Calculations on Si₀.₆₂B₀.₂₃Ge₀.₁₅O₁.₈₉ glass with r2SCAN with HSE06's shift (remark: a learned potential made the glass) yield a calculated Tauc optical gap of 6.66 eV and a n at 633 nm of 1.497.
With r2SCAN with HSE06's shift, we obtain for Al₀.₇₄Y₀.₁₈Hf₀.₀₈O₁.₅₄ glass (remark: a learned potential made the glass) a calculated Tauc optical gap of 5.85 eV and a n at 633 nm of 1.787.
Calculations on amorphous Nb51W22Ti20Si7 oxide with r2SCAN with HSE06's shift (remark: a learned potential made the glass) yield a calculated Tauc optical gap of 4.10 eV.
With r2SCAN with HSE06's shift, we obtain for Si₀.₂₆Te₀.₇₄Ox glass (remark: a learned potential made the glass) a calculated Tauc optical gap of 3.74 eV and a n at 633 nm of 2.006.
Calculations on Fe₀.₆₂B₀.₁₆Co₀.₁₂Si₀.₁ glass with r2SCAN (remark: a learned potential made the glass) yield a mass per unit volume of 7.179 g/cm3, an average CN of 12.2, an average distance between bonded atoms of 2.478 angstrom and a formation energy relative to the pure elements of -0.0347 eV/atom.
Calculations on Al₀.₇₆La₀.₁₆Ti₀.₀₈O₁.₅₄ glass with r2SCAN+rVV10 (remark: a learned potential made the glass) yield a mass per unit volume of 3.913 g/cm3, a Young's modulus E of 124 GPa, a mean cationic coordination number ⟨CN⟩ of 5.10, an average distance between bonded atoms of 1.985 angstrom and a formation energy relative to the pure elements of -3.34 eV/atom.
Calculations on B₀.₆₅Na₀.₃₅O₁.₁₅ glass with r2SCAN (remark: a learned potential made the glass) yield an ε(0) of 5.52.
With r2SCAN+rVV10, we obtain for zirconium magnesium lanthanum oxynitride glass (Zr₀.₅₇Mg₀.₂₉La₀.₁₄O₀.₆₅₆N₀.₆₅₆) (remark: a learned potential made the glass) a mass per unit volume of 5.092 g/cm3, a Young's modulus E of 120 GPa, a mean cationic coordination number ⟨CN⟩ of 5.32, an average distance between bonded atoms of 2.183 angstrom and a formation energy relative to the pure elements of -2.43 eV/atom.
With r2SCAN, we obtain for aluminum hafnium oxynitride glass (Al₀.₆₈Hf₀.₃₂O₁.₁₄₆N₀.₃₄₂) (remark: a learned potential made the glass) an ε(0) of 13.0.
With r2SCAN with HSE06's shift, we obtain for S₀.₅₅Ge₀.₃Te₀.₁₅ glass (remark: a learned potential made the glass; this method failed a lab check: Tauc gap, between like materials) a calculated Tauc optical gap of 1.63 eV.
With r2SCAN+rVV10, we obtain for Hf₀.₅₉Al₀.₂₈Ge₀.₁₃O₁.₈₆ glass (remark: a learned potential made the glass) a mass per unit volume of 7.214 g/cm3, a Young's modulus E of 134 GPa, a mean cationic coordination number ⟨CN⟩ of 5.58, an average distance between bonded atoms of 2.003 angstrom and a formation energy relative to the pure elements of -3.31 eV/atom.
Calculations on Se₀.₄₉As₀.₂₁Ge₀.₂₁S₀.₀₉ glass with r2SCAN (remark: a learned potential made the glass) yield an ε(0) of 9.64.